{"formula": "Ru(C6H6)(chd) adsorbed on Al-terminated RuAl(100) precovered with 1.2 chd per nm²", "case": "1.61 nm² cell, chd: 1,3-cyclohexadiene", "xc": "rev-vdW-DF2", "longest Ru-C bond length within the adsorbate [Å]": 2.26, "longest C-C bond length within the adsorbate [Å]": 1.54}